Compound, Symmetry, System, Functional, Remark, Result
W–N bond breaking by acid (H3O⁺) hydrolysis at an oxidized tungsten nitride surface in water (cluster model: WO2(OH)-NHWO2OH), -, "3 additional explicit water molecules, 1 M etchant, hydrolysis", r2SCAN-D4/SMD//B3LYP-D4, "this method missed its lab check; includes the metal's uptake of water; the metal may hold too few waters; forms with a further bridge, which can be much lower, were left out", "relative Gibbs energy of the pre-reactive complex (25 °C, separated reactants as zero) -39.7 kJ/mol; Gibbs energy of the activated complex for tungsten–nitrogen bond rupture minus that of the isolated reactants at 25 °C -3.1 kJ/mol; relative free energy of the product complex (PC) at 25 °C, with the sum of the isolated reactants set to zero -89.2 kJ/mol"
gaseous Pt(CO)2(NMe3), -, name: dicarbonyl(trimethylamine)platinum, G0W0@ωB97X-D3(BJ)//ωB97X-D3(BJ), not checked against measurements, "binding energy of occupied level 1 counted down from the HOMO, degenerate levels counted once 8.0 eV; binding energy of occupied level 2 counted down from the HOMO, degenerate levels counted once 8.2 eV; binding energy of occupied level 3 counted down from the HOMO, degenerate levels counted once 8.6 eV; binding energy of occupied level 4 counted down from the HOMO, degenerate levels counted once 8.9 eV; binding energy of occupied level 5 counted down from the HOMO, degenerate levels counted once 9.7 eV; binding energy of occupied level 6 counted down from the HOMO, degenerate levels counted once 11.4 eV"
clean Ru(0001), -, "band of the wag of NH2 bonded to two Ru (2 modes per cell) at the reacting site after the step N2H4 → NH2* + NH2* (N2H4 dissociates at its N-N bond), A_cell = 1.0 nm²", r2SCAN+rVV10, such values missed their lab check in r2SCAN+rVV10; the product may have lower forms, intensity-weighted band centre (harmonic) 701 1/cm; harmonic wavenumber after deuteration (H → D) 540 1/cm
vitreous SnO2, -, "one N2 molecule, static geometry at the minimum-energy site of one simulation cell, centre 2.24 Å from the closest atom of the guest-free glass, closest contact N···O = 2.39 Å", r2SCAN+rVV10, "a learned potential made the glass; for the intact gas, which may also react with the glass", "harmonic vibrational frequency of the guest's highest mode with the glass atoms frozen 2450 1/cm; ω_harm of the guest (2nd highest mode, fixed host) 340 1/cm; 3rd largest harmonic wavenumber of the guest species with the host immobilized 310 1/cm; rigid-host harmonic frequency ω of guest mode 4 (in descending order of frequency) 250 1/cm; rigid-host harmonic frequency ω of guest mode 5 (in descending order of frequency) 210 1/cm; rigid-host harmonic frequency ω of guest mode 6 (in descending order of frequency) 150 1/cm"
hydroxylated (101) face of α-cristobalite SiO2 with 4.9 OH nm⁻² present as single silanols, -, "band of the antisymmetric C-H stretch of CH2 bonded to C and Mo (one mode per cell) at the reacting site after the step O-MoCl4* + BEt3 → O-MoEtCl3* + BEt2Cl (earlier: MoCl5 binds at O-H and loses Cl as HCl), A_cell = 1.6 nm²", DFT-PBEsol, not checked against measurements; the product may have lower forms, "integrated IR absorption intensity per cell, polarised along the surface normal 0.0 km/mol"
gaseous SbH2(OSiMe3), -, name: dihydrido(trimethylsiloxo)antimony, binary-encounter-Bethe (BEB) theory on Hartree-Fock orbitals with an ωB97M-V threshold, not checked against measurements, total electron ionization cross section at 70 eV 17.9 Å²; total electron ionization cross section at 100 eV 17.2 Å²; total electron ionization cross section at 200 eV 13.4 Å²; total electron ionization cross section at 500 eV 7.74 Å²; total electron ionization cross section at 1000 eV 4.66 Å²
cubic scandia, Ia-3, "N-for-O substitution neighboring a Mg-for-Sc substitution, q = 0, 6-fold coordinated Sc site, host Sc–O bond lengths 2.08–2.16 Å", DFT-r2SCAN, such values missed their lab check, "initial-state O 1s BE shift vs. pristine bulk (one atom, 3.5 Å from defect center) -0.30 eV; initial-state O 1s BE shift vs. pristine bulk (one atom, 3.9 Å from defect center) -0.07 eV; initial-state O 1s BE shift vs. pristine bulk (one atom, 4.0 Å from defect center) -0.09 eV"
diamond cubic Si, Fd-3m, "Au on Si's site next to Te on Si's site, in its lowest form at each charge", DFT-HSE06, -, "defect relaxation volume in charge state -1 at EF = E_VBM 15.9 Å3; charge-state -1 relaxation volume, Fermi level pinned to the conduction band edge 18.7 Å3; change in formation energy per unit tensile biaxial strain in the (001) plane for charge state -1 with the Fermi level at the valence band maximum -122 meV/%; rate of change of the formation energy with uniaxial-stress tensile strain along [110], q = -1, Fermi energy at the valence band edge, lowest value over orientations -63 meV/%; formation energy change per unit tensile strain under [110] uniaxial stress, highest value over orientations, q = -1, EF at the valence band maximum -51 meV/%"
non-crystalline Ga-Zn oxide of metal composition Ga:Zn = 1:2, -, "Ga atom (bonded to 4 O; 3.74 Å from the defect) at interstitial H (charge -1; as H on metal; nearest metals Zn at 1.7 Å, Zn at 1.7 Å, Zn at 2.6 Å, Ga at 2.7 Å and Zn at 2.7 Å)", HSE06 on r2SCAN geometries, such values missed their lab check; a learned potential made the glass; usually not the lowest form at this charge, ⁷¹Ga C_Q -7.6 MHz
Cu substituting for Si at the coincidence interface of Si-terminated NiSi2(111) with Ti-terminated TiN(111), -, "substituting on the most open Si site, one solute atom per 0.88 nm², matched at 7:12 surface cells, rotated by 10.9°, TiN strained by -2.8% and -2.8%", DFT-r2SCAN, "not checked against measurements; an idealized interface, with no sites tried inside the TiN", E_seg vs. substitutional solute in bulk NiSi2 (E_seg < 0: segregation favored) 2.00 eV
the gas-phase dissociation In(SiMe3)Cl2 → In(SiMe3)Cl + Cl, -, -, CCSD(T)//ωB97X-D3(BJ), not checked against measurements, bond dissociation energy at 0 K 3.95 eV
cubic gallium phosphide, -, "Cr hopping between interstitial positions, path: the lowest for long-range travel, charge +1", DFT-r2SCAN, not checked against measurements, "Em(ΔV/V0 = -1.5%, hydrostatic strain) 0.784 eV; Em(ΔV/V0 = +1.5%, hydrostatic strain) 0.693 eV; migration energy at -2% biaxial strain in the (001) plane for the most favorable orientation 0.807 eV; migration energy at +2% biaxial strain in the (001) plane for the most favorable orientation 0.667 eV; Em under [110] uniaxial stress at -1% strain (most favourable orientation) 0.740 eV; Em under [110] uniaxial stress at +1% strain (most favourable orientation) 0.708 eV"
HfO2, Pca21, "Al on Hf's site next to Al on Hf's site, charge -1, spin 1/2, about C1 symmetry, nucleus: O with 1 Al at 1.87 Å and 2 Hf at 2.15 to 2.26 Å, 2.85 Å from the atom with the most spin", r2SCAN on HSE06 geometries, this charge is never the stable one; the electron may be partly the host's own, ¹⁷O NQCC 2.46 MHz; atomic spin population (Voronoi partitioning) 0.040 electrons
zinc-blende InP, F-43m, "In on P's site, charge +2, spin 1, about C3v symmetry, nucleus: In with 4 P at 2.54 to 2.57 Å, 6.49 Å from the atom with the most spin, mean of 6 alike", DD-PBE0 on HSE06 geometries, the ground state is unsure; the isotropic part lacks core polarization, A_iso(¹¹⁵In) 21.6 MHz; axial hyperfine parameter b for indium-115 (with A∥ = a + 2b) 3.39 MHz
iridium monosilicide, Pnma, "Ni-for-Si substitution, chemical potentials bounded by the elemental phases or spontaneous vacancy formation, competing compounds not considered", PBEsol on r2SCAN geometries, not checked against measurements, dissolution energy of Ni from bulk Ni (Ir-rich) 1.38 eV; dissolution energy of Ni from bulk Ni (Si-rich) 2.83 eV
4H-silicon carbide, -, "interstitial F neighboring antisite Si on the C sublattice, 4H polytype, charge 0, spin 1/2, on the hexagonal site of C, about Cs symmetry, nucleus: Si with 4 C at 1.88 to 1.89 Å, 4.84 Å from the atom with the most spin", PBEsol on HSE06 geometries, this charge is never the stable one, atomic spin population (Voronoi partitioning) 0.018 electrons
reaction Rh(EtCp)(cod)* + O* → Rh(cyclo[CCH2CH2CHCHCH2CH2CH])(EtCp)* + OH* on Rh(211) precovered with 7.9 O per nm², -, "1.78 nm² cell, cod: 1,5-cyclooctadiene", harmonic transition-state theory on optB88-vdW//rev-vdW-DF2, "the same calculation in rev-vdW-DF2 missed its lab check on clean surfaces' barriers; the layer rearranges into a higher form than its reference, and a lower one may exist; the barrier may be too high, as the path starts above the reactants' lowest state; the surface itself rearranges; may be too fast, as any rise to the separated fragments isn't counted", log10 of the forward rate constant in site⁻¹ s⁻¹ at 200 °C and unit coverages -4.2; log10 of the forward rate constant in site⁻¹ s⁻¹ at 300 °C and unit coverages -1.2; log10 of the forward rate constant in site⁻¹ s⁻¹ at 400 °C and unit coverages 0.9
c-boron nitride, -, "Si-for-B substitution neighboring a C-for-N substitution, charge +1, spin 1/2, about C3v symmetry, nucleus: N with 4 B at 1.56 to 1.58 Å, 2.43 Å from the atom with the most spin, mean of 3 alike", PBEsol on HSE06 geometries, probably depends on the cell's size, ¹⁴N isotropic hyperfine coupling constant 2.27 MHz; ¹⁴N dipolar HFCC A_dip (A∥ = A_iso + 2A_dip) 3.04 MHz; CQ(¹⁴N) 0.33 MHz; atomic spin population (Voronoi partitioning) 0.049 electrons
single quintuple layer of In2SeTe2 in the α-In2Se3 type with Te-In-Se-In-Te atomic sheets from the bottom, -, "in a form with both metals fourfold, on the polar form's lattice", DFT-r2SCAN, not checked against measurements, ΔE_tot w.r.t. the polar polymorph 99.56 meV per 5-atom cell
a 4-atom Mn cluster on bare GaAs(110), -, -, r2SCAN+rVV10, "this method missed its lab check; reactions weren't searched for, so a lower one may exist", energy difference E(surface bonds broken) − E(lowest intact form) -0.14 eV
GaAlAs2 (P-4m2) doped with carbon to 6.8×10²⁰ cm⁻³ (3.12% of the arsenic sites), -, "chemically ordered alloy, periodic neutral impurities, r2SCAN lattice of the undoped host, spin-orbit coupling neglected", HSE06 on r2SCAN geometries, not checked against measurements, "distance of the Fermi level below the top of the valence band when as many holes are added to the undoped host's rigid bands 0.188 eV; DOS at the Fermi level in the rigid-band approximation (undoped host, same hole density) 5.7e+21 per eV per cm³"
non-crystalline In-Zn oxide of metal composition In:Zn = 2:1, -, "O atom (bonded to 2 In and 2 Zn; 3.42 Å from the defect) at an O vacancy holding one H (charge -1; as H on metal; the missing O was bonded to 4 In; nearest metals In at 2.0 Å, In at 2.2 Å, In at 2.3 Å, In at 2.6 Å and Zn at 3.5 Å)", HSE06 on r2SCAN geometries, "such values missed their lab check; a learned potential made the glass; it may ionize in a larger cell; metals trap two of the electrons, and in HSE06 such forms are almost never as stable as charge +1", ¹⁷O quadrupolar coupling constant C_Q -2.19 MHz
reaction 2 Ta(CH3)3Cl2(g) + 13/4 [AlH(CH3)2]2(g) → Ta2Al(s) + 3/2 Al(CH3)3(g) + 4 Al(CH3)2Cl(g) + 13/2 CH4(g), -, -, CCSD(T) with measured sublimation enthalpies and rev-vdW-DF2's formation energy of the solid, -, 298 K reaction enthalpy -5.80 eV
CaF2, Fm-3m, "interstitial H next to interstitial H, charge 0, D3d symmetry, local vibrational mode: the 3rd highest of 3, mainly a rattling of the whole H2 molecule", DFT-r2SCAN, -, change in harmonic vibrational wavenumber upon substituting deuterium for both hydrogen atoms in the defect -153.1 1/cm; harmonic isotopic frequency ratio ω_H/ωD (D substituted at both H sites of the defect) 1.329
clean W(110), -, "C atom (bonded to H and 2 C, and to 2 W of the surface) of intact adsorbed RuCp2, θ = 0.88 nm⁻²", RPBE ΔSCF on r2SCAN+rVV10 geometries, "its lab check passed, but had no case like this; partly dissociated, with a bond stretched by over 18%", "EB(C 1s) (EF = 0, calibrated to one experimental line) 284.46 eV"
amorphous In-Ga-Zn oxide (In:Ga:Zn = 5:1:3), -, "O atom (neighbours Zn at 2.01 Å (which has 4 O), In at 2.09 Å (5 O), Zn at 2.15 Å (5 O), In at 2.15 Å (5 O); 2.88 Å from the defect) at interstitial H (charge -1; as H on metal; nearest metals In at 1.8 Å, In at 1.9 Å, Zn at 2.8 Å, Ga at 2.9 Å and Zn at 3.2 Å)", DFT-r2SCAN, "not checked against measurements; a learned potential made the glass; usually not the lowest form at this charge; without the cell's charged background, about 0.2 eV higher per unit of positive charge; with the core hole its sign may differ", "initial-state O 1s core-level binding energy shift relative to the O average in the defect-free film -0.27 eV; O 1s binding energy shift without final-state effects, relative to the same atom in the absence of the defect 0.27 eV"
V_O + F near the interface of a-HfO2 on a-Al2O3, -, at a depth of 0.9 Å in amorphous Al2O3 from interface 1, DFT-r2SCAN, one site in one model; a lower structure may be missing; not checked against measurements, "binding energy (positive if bound) relative to interstitial F 5.5 Å into the amorphous Al2O3, Fermi level at the VBM of amorphous HfO2 2.78 eV; binding energy (positive if bound) relative to interstitial F 5.5 Å into the amorphous Al2O3, Fermi level at mid-gap of amorphous HfO2 2.78 eV"
one S atom on free-standing monolayer h-BN with a six-atom hole (one ring), -, at the point of landing, r2SCAN+rVV10, -, total magnetic moment 0.00 Bohr magnetons
structurally distorted (100)-oriented cubic TaN with a bare surface, -, "N atom (bonded to 2 C and Hf, and to Ta of the surface; N-C 1.47 Å, N-Hf 2.12 Å, N-surface Ta 2.35 Å) of intact adsorbed Hf(NMe2)4, θ = 0.65 nm⁻²", r2SCAN on r2SCAN+rVV10 geometries, "the thin slab distorts; the surface is metastable, as it has a lower form; the hole is probably overscreened in this small cell", "Bader atomic charge q(N) in the core-hole final state, hole charge counted -1.21 e; Bader electrons gained by the adsorbate upon core-hole creation (overestimates the charge transfer) 0.59"
clean Ir(111), -, "C atom (in C9H15Pt; bonded to H, 2 C and Pt, and to Ir of the surface; one of 2 alike) of the adsorbed product of the step Pt(MeCp)Me3 → C9H15Pt* + H* (Pt(MeCp)Me3 dissociates at a C-H bond of the ring's methyl), θ = 0.98 nm⁻²", RPBE ΔSCF on r2SCAN+rVV10 geometries, not checked against measurements; the product may have lower forms, "core-level C 1s binding-energy shift (relative to C bonded to H, 2 C and Pt in gaseous Pt(MeCp)Me3, C-C 1.43 Å, C-Pt 2.33 Å, after adding the adsorbate-free surface's work function) 0.08 eV"
P_Ta substitutional defect in amorphous TaB2, -, site average, DFT-r2SCAN, a learned potential made the glass, "QTAIM charge of P -0.60 e; P Bader volume 14.1 Å3; magnetic moment of the phosphorus atom, m(P) 0 Bohr magnetons; d_min(P–X), X = any neighbouring atom 1.93 angstrom"
BAs (F-43m) with Sn on 6.25% of the B sites (2.3×10²¹ cm⁻³), -, "periodic array of neutral dopants, at the undoped r2SCAN lattice, no spin-orbit coupling", DFT-r2SCAN, not checked against measurements, "EV(doped) − EV(undoped) with the host cores aligned 0.016 eV; Bloch character retained by the valence band edge 92 %; fraction of the valence band edge state on tin 6.3 %; shift of the conduction band minimum on doping, referenced to the host atomic cores -0.198 eV; CBM spectral weight 93 %; fraction of the conduction band edge state on tin 9.8 %"